Calculated properties

[r²SCAN+D4] silicon disulfide (SiS2), 2D sheet: electron affinity = 4.94 eV
[HISS] boron monoselenide (BSe), 2D sheet, parallel bilayer, Se-on-B stacking: electron affinity = 2.64 eV
[HSE06+D3] germanium phosphide (GeP), 2D sheet, bilayer, parallel stacking, P above subsurface P: electron affinity = 4.18 eV
[r²SCAN+D3(BJ)] LaFI2, sheet, two layers, turned 180°, I over La: electron affinity = 3.68 eV
[HSE06] neptunyl fluoride (NpO2F2), 2D sheet, two monolayers in the same orientation, oxygen above oxygen: electron affinity = 6.06 eV
[PBEsol+D3] SnHgSe2, sheet, two layers, parallel, Se over Se (remark: doubtful): electron affinity = 4.32 eV
[LDA] GaAlSeS, 2D sheet, double layer, interlayer rotation 180°, Se–Se eclipsed across the interface (remark: doubtful): electron affinity = 3.66 eV
[rev-vdW-DF2] GaTeSiAs, 2D sheet, bilayer, 180° twist, Te on top of As (remark: doubtful): electron affinity = 4.77 eV
[r²SCAN+D3(BJ)] Te2As2S, 2D sheet: electron affinity = 3.88 eV
[rVV10] Te2Se, sheet (remark: doubtful): electron affinity = 5.18 eV
[HSE06] PbAt2, 2D sheet, bilayer, parallel stacking, At above subsurface At: electron affinity = 3.77 eV
[HSE06] SnAt2, 2D sheet, bilayer, 180° twist, At on top of Sn: electron affinity = 3.77 eV
[HISS] PbZnSeTe, 2D sheet, parallel bilayer, Se-on-Zn stacking (remark: doubtful): electron affinity = 4.34 eV
[rVV10] SrH2S2, 2D sheet, double layer, interlayer rotation 180°, H–H eclipsed across the interface: electron affinity = 1.96 eV
[r²SCAN+rVV10] chromium sulfide chloride (CrSCl), 2D sheet, parallel bilayer, Cl-on-Cr stacking (remark: doubtful): electron affinity = 5.67 eV
[LDA] gallium selenide (GaSe), 2D sheet, two monolayers in the same orientation, selenium above selenium: electron affinity = 4.17 eV
[r²SCAN] Mn2Ga2Se5, sheet (remark: not the ground state): electron affinity = 4.07 eV
[r²SCAN+rVV10] CaTlSCl, 2D sheet, parallel bilayer, Tl-on-Cl stacking (remark: doubtful): electron affinity = 5.97 eV
[r²SCAN+D4] lutetium oxybromide (LuOBr), 2D sheet: electron affinity = 3.20 eV
[HSE06+D3] scandium(III) selenide (Sc2Se3), 2D sheet, bilayer, parallel stacking, Se above subsurface Se: electron affinity = 4.68 eV
[r²SCAN+rVV10] Po3Bi2, 2D sheet: electron affinity = 4.41 eV
[HSE12s] Sb2S2Te, 2D sheet, two monolayers in the same orientation, sulfur above sulfur: electron affinity = 4.75 eV
[PBEsol+D3(BJ)] Ga2TeSe, 2D sheet, bilayer, parallel stacking, Se above a hollow site (remark: doubtful): electron affinity = 3.84 eV
[LDA] In2SeS, sheet, two layers, parallel, S over Se (remark: doubtful): electron affinity = 4.56 eV
[r²SCAN+D3(BJ)] NbS2H, 2D sheet: electron affinity = 4.33 eV
[sX-LDA] Pb2Bi2S5, 2D sheet, double layer, interlayer rotation 180°, S–S eclipsed across the interface (remark: doubtful: the run may have ended in a false, metastable or unconverged electronic or spin state): electron affinity = 5.50 eV